With r2SCAN meta-GGA, we obtain for Sc2O3 (C2/m) a reciprocal of the direction-averaged inverse hole effective mass of 2.471 m_0. Calculations on ordered InSe₀.₇₅S₀.₂₅ (P-3m1) (ordered, space group P-3m1, 17% unlike pairs) with PBEsol+D3(BJ) yield a reciprocal of the direction-averaged inverse hole effective mass of 0.141 m_0. Calculations on Li₂NbVF₆ (R3) (+2.25% [0001]/[11-20] shear strain) with r2SCAN meta-GGA (remark: doubtful) yield a reciprocal of the direction-averaged inverse hole effective mass of 3.084 m_0. With GGA-PBEsol, we obtain for TaVO₅ (P2₁/m) (biaxially strained by +3% in the (010) plane) a reciprocal of the direction-averaged inverse hole effective mass of 2.675 m_0, an energy difference ΔE with respect to the unstrained lattice of 16.59 meV per atom and an average in-plane stress (tensile positive) of 6.534 GPa.